{"compound": "Ag₂Mg₃S₄", "space_group": "I222, orthorhombic", "method": "PBE", "magnetic moment [μB per atom]": 0.0}